Pt (space group I4/mmm), Rh_Pt, 1-in-32 replacement | HSE06 (remark: doubtful: it includes the strain energy of another functional's geometry) | substitution energy E_sub: 0.08 eV